First-principles data

According to RPA@r²SCAN, tetragonal Sr2Al2O5 (P4/mmm) has an enthalpy of formation of -3.25 eV per atom.